First-principles data

We ran DFT-LDA on RuRhCoAl3 intermetallic [Amm2, #38] and found that its density of electronic states g(E) within roughly 0.2 eV on either side of the Fermi level is 0.283 states/eV per atom.
When Ca2Y2CAs2 [P-6m2, #187] is calculated with PET-OMat-S (machine-learned potential), the formation enthalpy is -0.65 eV atom⁻¹.